First-principles data

1. B3Be3LuZr2 (P-6m2): r²SCAN B_0 155 GPa, modulus of rigidity 133 GPa, Young modulus 311 GPa